NiCuZn2 (space group Pmmm), +1.2% biaxial strain in the (010) plane | DFT-PBE | lowest zone-centre optic mode frequency (negative when imaginary): 131.3 cm-1
fluorite-type Al2Cu | DFT-PBEsol | lowest zone-centre optic mode frequency (negative when imaginary): 264.9 cm-1